First-principles data

We ran DFT-r2SCAN on TaIr7 [Fm-3m] (remark: without LO-TO splitting) and found that its top zone-centre optical mode is 205 1/cm.
When tetragonal Sr2SmCu2NbO8 [I4/mcm, No. 140] is calculated with DFT-r2SCAN (remark: has imaginary modes; without LO-TO splitting), the top zone-centre optical mode is 855 1/cm.
When orthorhombic dipotassium hydrogen cyanurate [Cmcm, No. 63] is calculated with DFT-r2SCAN (remark: without LO-TO splitting), the top zone-centre optical mode is 3356 1/cm.
We ran DFT-r2SCAN on hexagonal Lu3(SeO3)4F [P63, No. 173] (remark: without LO-TO splitting) and found that its top zone-centre optical mode is 890 1/cm.